La1 Na1 Se2 (space group R-3m)
functional: r2SCAN+rVV10
magnetic moment: 0.00 μB per atom